Computed values

InGaZnO4 (P2/m), Al on Ga's site next to interstitial F, Ga and Zn ordered in rows, charge 0, spin 1/2, about C1 symmetry, nucleus: Zn with 5 O at 1.96 to 2.20 Å, 2.2 Å from the atom with the most spin by r2SCAN on HSE06 geometries (remark: the isotropic part lacks core polarization) -> ⁶⁷Zn Fermi contact parameter a -20.0 MHz, ⁶⁷Zn dipolar hyperfine coupling T (A∥ = a_iso + 2T) 1.82 MHz
B2 RuSc (Pm3̄m) by RPBE -> cell parameter a 3.2384 angstrom; vs experiment: a = 3.203 Å (CsCl type)
orthorhombic TiSi₂ (Fddd), vacancy-mediated migration of Ag, substitutional on the Si site, paired with V_Si, lattice parameters a < b < c by PBEsol on r2SCAN geometries (remark: not checked against measurements; activation energies built on it missed their lab check) -> migration barrier within the (001) plane 1.13 eV, upper bound on the migration barrier for three-dimensional diffusion 1.24 eV, maximum saddle-point energy of the dopant-moving jumps, with the lowest dopant–vacancy pair as zero 0.84 eV
bare Co(0001), ordered monolayer of the amine C4H11N (R-NH2 → RNH2*, R = butyl) by optB88-vdW on rev-vdW-DF2 geometries (remark: not checked against measurements; a small difference, which magnifies errors) -> ΔE per added molecule (3.81 → 4.76 molecules/nm², ΔE < 0 favorable) -1.0 eV, ΔE per added molecule (4.76 → 5.44 molecules/nm², ΔE < 0 favorable) -0.7 eV
a-Al₂O₃ functionalized with OH at 7.2 groups/nm², surface O atom (bonded to 3 Al; 3.0 Å below the adsorbate-free surface's top heavy atom) beside reacted HBr (split into Br (with no bond to the surface) and H (on O)), surface coverage 0.90 nm⁻² by PBEsol ΔSCF on r2SCAN+rVV10 geometries (remark: its lab check passed, but had no case like this; one small patch, and a learned potential made the glass; the surface is metastable, as it has a lower form; other products may be lower) -> O 1s XPS peak position on a binding-energy scale zeroed at the adsorbate-free surface's vacuum level and calibrated with one measured line 535.74 eV, O 1s binding energy shift relative to the substrate peak -0.30 eV
tetragonal MgLaSi₂ (I4₁/amd), structure optimized with r2SCAN by PBEsol + Boltzmann transport with a constant mean free path (remark: not checked against measurements) -> orbital contribution to the transverse MR ratio (3-axis avg., B·λ = 100 T·nm) 3.8 %, orbital contribution to the transverse MR ratio (3-axis avg., B·λ = 1000 T·nm) 73 %, orbital magnetoresistance with field parallel to current (average of three axes, B times mean free path = 100 T nm) 1.5 %, orbital magnetoresistance with field parallel to current (average of three axes, B times mean free path = 1000 T nm) 18 %
the reaction Rh(CH2CHCH2)3* → Rh(CH2CHCH2)2* + CH2CHCH2* on Al/Rh-terminated RhAl(110) by rev-vdW-DF2 (remark: this method missed its lab check; only an estimate, as no saddle converged) -> reaction barrier measured from the adsorbed reactant 0.78 eV, saddle-point energy with respect to the gaseous reactant -0.02 eV
the gas-phase dissociative ionization e⁻ + BH(OMe)2 → BH(OMe)⁺ + OCH3 + 2 e⁻ by r2SCAN-D4//ωB97X-D3(BJ) (remark: not checked against measurements) -> 0 K thermochemical limit for the reaction 12.01 eV
an O vacancy near the interface of SiO2 on 4H-SiC(11-20), 4.9 Å into the amorphous SiO2 from interface 1, at a site bonded to 2 Si, Fermi level at the VBM of 4H-SiC, against O2 molecules by hybrid DFT (HSE06) (remark: one site in one model; not checked against measurements) -> E^f (q = +1) 4.85 eV, E^f (q = 0) 5.48 eV
pair of neutral B and Sn atoms in vacuum, lowest-energy electronic solution found, classical scattering integral over the repulsive part of the pair potential, B impact on Sn at rest, energy as E_lab by scalar-relativistic r2SCAN (remark: not checked against measurements) -> Sn(E = 109 eV) 43.8 eV Å², Sn(E = 327 eV) 73.5 eV Å², Sn(E = 1091 eV) 114 eV Å², Sn(E = 3273 eV) 145 eV Å²
α-cristobalite SiO₂(101) with single silanols (one OH per surface Si) at 4.9 per nm², reaction O-Hf(NEtMe)3* + O → O-HfO(NEtMe)2* + NEtMe (ligand's substitution by a radical; following O-H* + Hf(NEtMe)4 → O-Hf(NEtMe)3* + HNEtMe; the grafted Hf is bonded to one O and one OH of the surface), 1.63 nm² supercell by r2SCAN+rVV10 -> zero-point energy correction to the reaction energy from the separated reactants to the separated products -0.05 eV
the reaction C2H5* → CH3CH* + H* on Ni/Si-terminated NiSi(111) by optB88-vdW//rev-vdW-DF2 (remark: not checked against measurements) -> ΔEr (each adsorbed species calculated separately) 0.14 eV
Mo(321) slab with a CH adsorbate layer, supercell area of 1.11 nm² by rev-vdW-DF2 (remark: the surface itself rearranges) -> work function of the adsorbate-covered surface at 9.0 per nm² 3.94 eV, mean atoms-in-molecules (Bader) net charge per adsorbate at 9.0 per square nanometre -1.02 e, work function of the adsorbate-covered surface at 10.8 per nm² 3.82 eV, mean atoms-in-molecules (Bader) net charge per adsorbate at 10.8 per square nanometre -1.00 e, work function of the adsorbate-covered surface at 12.6 per nm² 4.20 eV, mean atoms-in-molecules (Bader) net charge per adsorbate at 12.6 per square nanometre -0.91 e
sulfur at the coincidence-lattice interface of ruthenium (0001) with the titanium-terminated (111) face of TiN, one impurity atom per 1.01 nm², near-coincidence match of 16:13 surface cells, in-plane rotation 13.9°, misfit accommodated by straining TiN 0.3% and 0.3% by DFT-PBEsol (remark: the same calculation in r2SCAN missed its lab check; an idealized interface, with no sites tried inside the TiN; the conductor would break within itself first) -> ΔW_sep per solute atom (Rice-Wang), solute on the TiN fracture surface, negative for embrittlement -3.44 eV
the product complex of the gas-phase silylation Pt(CH3)3Cp + SiH4 → Pt(SiH3)(CH3)3 + CpH, singlet by ωB97M-V//ωB97X-D3(BJ) (remark: not checked against measurements) -> enthalpy change from the free reactants at 298 K -16.6 kJ mol⁻¹
polar orthorhombic Hf₀.₅Zr₀.₅O₂ (space group 29) with cation-site Y at 6.25% and compensating O vacancies on 1.56% of the O sublattice, (001) layer biaxially strained by +1%, one Hf₁₅Zr₁₅Y₂O₆₃ quasirandom cell, no configurational averaging by r2SCAN+rVV10 -> mean Z* of Y 3.96 e, mean Z* of Hf 5.21 e, mean Z* of Zr 5.29 e, mean Z* of O -2.62 e